First-principles data

| formula | space group | system | functional | shortest Cl-Ir distance [Å] | distance of Cl from the nearest ideal Ir site [Å] | length of Cl's hop [Å] |
|---|---|---|---|---|---|---|
| iridium | #225 | Cl_i migration, highest-energy TS for 3D migration, Cl neighbors: 7 Ir | r2SCAN | 2.06 | 1.60 | 1.67 |